{"formula": "TiPdCuIn", "sg": "No. 216", "xc": "r²SCAN+D3(BJ)-ATM+SOC", "density of states within about 0.2 eV of the Fermi level [states/eV per atom]": 0.484, "mean Fermi velocity [10⁵ m/s]": 3.523}
{"formula": "KGaSnSeS₃", "sg": "No. 1", "xc": "SevenNet-l3i5 (machine-learned potential)", "energy of formation [eV/atom]": -0.73}
{"formula": "ordered Ta₀.₅Nb₀.₅P", "sg": "No. 25", "xc": "DFT-HSE06", "density of states within about 0.2 eV of the Fermi level [states/eV per atom]": 0.068}
{"formula": "Ta₃Pd₂", "sg": "No. 139", "case": "-2% biaxial strain in the (001) plane", "xc": "r²SCAN+SOC", "volume [Å³/atom]": 16.5}